Simulation summary

When CaNiZn4 (space group Pmma) is calculated with r²SCAN, the bulk modulus K is 68 GPa.
When ScHfZnAl (space group P4mm, No. 99) is calculated with r²SCAN, the bulk modulus K is 101 GPa.
When Mg2Co3Si (space group R-3m) is calculated with r²SCAN, the bulk modulus K is 129 GPa.
We ran r²SCAN on Ca2FeNi3As4 (space group P-4m2) and found that its bulk modulus K is 102 GPa.